{"compound": "gas-phase reaction IrCp(C2H4)2 → IrCp(C2H4) + C2H4", "method": "a collision-limit estimate on CCSD(T)//PBE0-D3(BJ)", "remark": "not checked against measurements", "log10 of the upper-bound first-order rate constant (s⁻¹) in the high-pressure limit at 200 °C": -3.7, "log10 of the upper-bound first-order rate constant (s⁻¹) in the high-pressure limit at 300 °C": 0.2, "log10 of the upper-bound first-order rate constant (s⁻¹) in the high-pressure limit at 400 °C": 2.9}
{"compound": "gas-phase reaction Ti(NMe2) → Ti + NMe2", "method": "a collision-limit estimate on CCSD(T)//PBE0-D3(BJ)", "remark": "not checked against measurements; a ground state's spin is unsure; the program warned about an electronic state", "log10 of the upper-bound first-order rate constant (s⁻¹) in the high-pressure limit at 200 °C": -12.8, "log10 of the upper-bound first-order rate constant (s⁻¹) in the high-pressure limit at 300 °C": -7.7, "log10 of the upper-bound first-order rate constant (s⁻¹) in the high-pressure limit at 400 °C": -4.1}
{"compound": "gas-phase reaction Rh(hfac)(CO)2 → Rh(hfac)(CO) + CO", "system": "hfac: hexafluoroacetylacetonato", "method": "a collision-limit estimate on ωB97M(2)//PBE0-D3(BJ)", "remark": "not checked against measurements", "log10 of the upper-bound first-order rate constant (s⁻¹) in the high-pressure limit at 200 °C": -6.4, "log10 of the upper-bound first-order rate constant (s⁻¹) in the high-pressure limit at 300 °C": -2.1, "log10 of the upper-bound first-order rate constant (s⁻¹) in the high-pressure limit at 400 °C": 1.0}
{"compound": "gas-phase reaction Si(vinyl)(OMe)3 → Si(OMe)3 + vinyl", "method": "a collision-limit estimate on ωB97M(2)//PBE0-D3(BJ)", "remark": "not checked against measurements", "log10 of the upper-bound first-order rate constant (s⁻¹) in the high-pressure limit at 200 °C": -29.4, "log10 of the upper-bound first-order rate constant (s⁻¹) in the high-pressure limit at 300 °C": -20.9, "log10 of the upper-bound first-order rate constant (s⁻¹) in the high-pressure limit at 400 °C": -14.9}
{"compound": "gas-phase reaction BH2(NHMe) → BH2 + NHMe", "method": "a collision-limit estimate on ωB97M-V//PBE0-D3(BJ)", "remark": "not checked against measurements", "log10 of the upper-bound first-order rate constant (s⁻¹) in the high-pressure limit at 200 °C": -44.9, "log10 of the upper-bound first-order rate constant (s⁻¹) in the high-pressure limit at 300 °C": -33.7, "log10 of the upper-bound first-order rate constant (s⁻¹) in the high-pressure limit at 400 °C": -25.9}
{"compound": "gas-phase reaction GaCl2(NSi2H6) → GaCl2 + NSi2H6", "system": "NSi2H6: disilylamido", "method": "a collision-limit estimate on ωB97M(2)//PBE0-D3(BJ)", "remark": "not checked against measurements", "log10 of the upper-bound first-order rate constant (s⁻¹) in the high-pressure limit at 200 °C": -23.7, "log10 of the upper-bound first-order rate constant (s⁻¹) in the high-pressure limit at 300 °C": -16.2, "log10 of the upper-bound first-order rate constant (s⁻¹) in the high-pressure limit at 400 °C": -10.9}
{"compound": "gas-phase reaction HfCl3(OMe) → HfCl2(OMe) + Cl", "method": "a collision-limit estimate on PBE0-D3(BJ)", "remark": "not checked against measurements", "log10 of the upper-bound first-order rate constant (s⁻¹) in the high-pressure limit at 200 °C": -37.8, "log10 of the upper-bound first-order rate constant (s⁻¹) in the high-pressure limit at 300 °C": -28.1, "log10 of the upper-bound first-order rate constant (s⁻¹) in the high-pressure limit at 400 °C": -21.2}
{"compound": "the gas-phase reaction Si(SiCl3)(OMe)3 → Si(OMe)3 + SiCl3", "method": "a collision-limit estimate on r²SCAN-D4//PBE0-D3(BJ)", "remark": "not checked against measurements", "log10 of the upper-bound first-order rate constant (s⁻¹) in the high-pressure limit at 200 °C": -14.9, "log10 of the upper-bound first-order rate constant (s⁻¹) in the high-pressure limit at 300 °C": -8.8, "log10 of the upper-bound first-order rate constant (s⁻¹) in the high-pressure limit at 400 °C": -4.5}
{"compound": "gas-phase reaction [ScMe3]2 → 2 ScMe3", "method": "a collision-limit estimate on CCSD(T)//PBE0-D3(BJ)", "remark": "not checked against measurements", "log10 of the upper-bound first-order rate constant (s⁻¹) in the high-pressure limit at 200 °C": -5.7, "log10 of the upper-bound first-order rate constant (s⁻¹) in the high-pressure limit at 300 °C": -1.1, "log10 of the upper-bound first-order rate constant (s⁻¹) in the high-pressure limit at 400 °C": 2.0}
{"compound": "the gas-phase reaction Te(OMe)2 → Te(OMe) + OMe", "method": "a collision-limit estimate on ωB97M(2)//PBE0-D3(BJ)", "remark": "not checked against measurements", "log10 of the upper-bound first-order rate constant (s⁻¹) in the high-pressure limit at 200 °C": -7.7, "log10 of the upper-bound first-order rate constant (s⁻¹) in the high-pressure limit at 300 °C": -3.1, "log10 of the upper-bound first-order rate constant (s⁻¹) in the high-pressure limit at 400 °C": 0.1}
{"compound": "gas-phase reaction SnH2(PH3) → SnH2 + PH3", "method": "a collision-limit estimate on CCSD(T)//PBE0-D3(BJ)", "remark": "not checked against measurements", "log10 of the upper-bound first-order rate constant (s⁻¹) in the high-pressure limit at 200 °C": 9.9, "log10 of the upper-bound first-order rate constant (s⁻¹) in the high-pressure limit at 300 °C": 10.9, "log10 of the upper-bound first-order rate constant (s⁻¹) in the high-pressure limit at 400 °C": 11.7}
{"compound": "the gas-phase reaction GaFCl2 → GaFCl + Cl", "method": "a collision-limit estimate on ωB97M(2)//PBE0-D3(BJ)", "remark": "not checked against measurements", "log10 of the upper-bound first-order rate constant (s⁻¹) in the high-pressure limit at 200 °C": -27.2, "log10 of the upper-bound first-order rate constant (s⁻¹) in the high-pressure limit at 300 °C": -19.5, "log10 of the upper-bound first-order rate constant (s⁻¹) in the high-pressure limit at 400 °C": -14.1}
{"compound": "gas-phase reaction [Mg(NMe2)2]2 → 2 Mg(NMe2)2", "method": "a collision-limit estimate on CCSD(T)//PBE0-D3(BJ)", "remark": "not checked against measurements", "log10 of the upper-bound first-order rate constant (s⁻¹) in the high-pressure limit at 200 °C": -9.4, "log10 of the upper-bound first-order rate constant (s⁻¹) in the high-pressure limit at 300 °C": -4.4, "log10 of the upper-bound first-order rate constant (s⁻¹) in the high-pressure limit at 400 °C": -0.9}
{"compound": "the gas-phase reaction Ru(C6H6)(dmbd) → Ru(dmbd) + C6H6", "system": "dmbd: 2,3-dimethylbutadiene", "method": "a collision-limit estimate on r²SCAN-D4//PBE0-D3(BJ)", "remark": "not checked against measurements", "log10 of the upper-bound first-order rate constant (s⁻¹) in the high-pressure limit at 200 °C": -14.2, "log10 of the upper-bound first-order rate constant (s⁻¹) in the high-pressure limit at 300 °C": -8.4, "log10 of the upper-bound first-order rate constant (s⁻¹) in the high-pressure limit at 400 °C": -4.4}
{"compound": "the gas-phase reaction GaMe2(OEt) → GaMe(OEt) + Me", "method": "a collision-limit estimate on r²SCAN-D4//PBE0-D3(BJ)", "remark": "not checked against measurements", "log10 of the upper-bound first-order rate constant (s⁻¹) in the high-pressure limit at 200 °C": -13.2, "log10 of the upper-bound first-order rate constant (s⁻¹) in the high-pressure limit at 300 °C": -7.6, "log10 of the upper-bound first-order rate constant (s⁻¹) in the high-pressure limit at 400 °C": -3.7}
{"compound": "gas-phase reaction VCl3(NiPr2) → VCl3 + NiPr2", "method": "a collision-limit estimate on ωB97M-V//PBE0-D3(BJ)", "remark": "not checked against measurements; unsure, as CCSD(T) disagrees", "log10 of the upper-bound first-order rate constant (s⁻¹) in the high-pressure limit at 200 °C": -7.5, "log10 of the upper-bound first-order rate constant (s⁻¹) in the high-pressure limit at 300 °C": -2.7, "log10 of the upper-bound first-order rate constant (s⁻¹) in the high-pressure limit at 400 °C": 0.7}